vdW-DF3-opt1 predicts that the (010) facet of ordered Sr₀.₅Ca₀.₅O₂ [C2/m, no. 12] (4.7 Å film) has a calculated smallest direct gap of 2.072 eV. HSE06 gives a Pd-on-vanadium substitution (Pd_V) in scheelite-type YVO₄ (1 in 8) a lattice constant a of 5.035 Å, a lattice constant c of 11.16 Å, a mean distance from the doped site to its 4 nearest neighbours of 1.881 Å and a change in volume per atom of 0.317 %. optPBE-vdW gives GaB₄As₄Sb [I4̄, no. 82] (remark: doubtful: it includes the strain energy of another functional's geometry) a formation energy of 0.09 eV per atom. PBEsol+DMFT predicts that Cs₃PdH₅ [P4/mbm, no. 127] has a largest lasting moment of a d shell in the paramagnet of 0.000 μB and a largest instantaneous moment of a d shell of 0.663 μB. PET-OMat-S (machine-learned potential) gives an Ag-on-Cu substitution (AgCu) in SrCu₂O₃ [Cmmm, no. 65] (1 in 12) a substitution energy of 1.21 eV. PBEsol gives KNa₂YCl₆ [R3̄, no. 148] (remark: doubtful) a lattice constant c of 18.76 Å. r²SCAN predicts that La4Ga3Tl [Pmm2] has a calculated band gap of 0.00 eV. DSH gives a Fe-on-Ge substitution (FeGe) in scheelite ZrGeO₄ (1 in 8) (remark: doubtful) a calculated widest gap near the Fermi level of 3.741 eV.